{"compound": "OH-terminated amorphous SiO2 (4.1 OH nm⁻²)", "system": "reaction O-H* + Mo(PhEt)2 → O-Mo(PhEt)(PhEt·H)* (Mo(PhEt)2 = bis(ethylbenzene)molybdenum) at a full inhibitor layer of acetic acid (bound by AcOH + OH* → C2H3O2* + H2O; 3.4 per nm²), less one molecule per cell,, supercell area of 1.45 nm²", "method": "rev-vdW-DF2//r2SCAN+rVV10", "remark": "not checked against measurements; an unconfirmed saddle; one patch of a glass that a learned potential made; the slab has a lower form", "transition-state energy (relative to the separated reactants) [eV]": 1.40, "shift of the transition-state energy by the inhibitor (inhibited less uninhibited surface, each at its best site) [eV]": 1.45}